With r²SCAN shifted to the HSE06 gap, we obtain for H3O5LiS (Pna21, No. 33) a refractive index at 589 nm (along a) of 1.52, a refractive index at 589 nm (along b) of 1.54 and a refractive index at 589 nm (along c) of 1.50. With r²SCAN+rVV10 shifted to the HSE06 gap, we obtain for C11H9N5O8 (Cc) a refractive index at 589 nm (at 13° from a) of 1.69, a refractive index at 589 nm (at 19° from c) of 2.29 and a refractive index at 589 nm (along b) of 2.32. Calculations on C20H11N3 (P-1, No. 2) with r²SCAN+rVV10 shifted to the HSE06 gap yield a refractive index at 589 nm (at 26° from a) of 1.71, a refractive index at 589 nm (at 50° from b) of 2.31 and a refractive index at 589 nm (at 32° from c) of 4.76. Calculations on C16H14 (C2/c) with r²SCAN+rVV10 shifted to the HSE06 gap yield a refractive index at 589 nm (along b) of 1.74, a refractive index at 589 nm (at 37° from c) of 1.74 and a refractive index at 589 nm (at 27° from a) of 1.76.